rhombohedral GaAlPSb (11-20) in R3m, 4.1-Å-thick slab; DFT-LDA; CBM depth below vacuum: 3.98 eV
trigonal HfMoCN (11-20) in P3m1, 7.4-Å-thick slab; DFT-LDA; work function: 4.28 eV
tetragonal Sr2TiSnO6 in I4/m; SevenNet-l3i5+D3(BJ) (machine-learned potential); average volume per atom: 12.7 Å³ per atom
L10 NiFe (110) in P4/mmm, 14.0-Å-thick slab; EAM (force field); γ_surf: 1.90 J m⁻²